compound; symmetry; method; volume per atom [Å³/atom]
MgY₂F₈; No. 12; DFT-HSE06; 13.1
SrCdCu₄O₆; No. 25; MACE-MPA-0 (machine-learned potential); 13.1